Calculated properties

Task: estimate the r2SCAN result for C at the coincidence interface of Cu(001) with TiN(001) (substituting for Cu 1.1 Å from the interface plane, one solute atom per 0.83 nm², matched at 13:9 surface cells, rotated by 33.7°, TiN strained by 1.5% and 1.5%) (remark: not checked against measurements; an idealized interface, with no sites tried inside the TiN).
Answer: segregation energy from an interstitial site in bulk Cu (negative if bound) -0.98 eV